{"compound": "monoclinic Sr2NiGe2", "space_group": "C2/m", "system": "(010) face, 8.6 Å thin film", "method": "HSE06", "remark": "doubtful: it includes the strain energy of another functional's geometry", "surface energy γ [J/m²]": 0.8}